DFT results

ZrCoPt2 in I4/mmm, (100) surface, 7.8 Å film | DFT (LDA) | net magnetization: 0.3 μ_B/atom
Mn2Pt6Ni in #69, (001) surface, 11.6 Å film | hybrid DFT (HSE06) (remark: not the ground state) | net magnetization: 1.2 μ_B/atom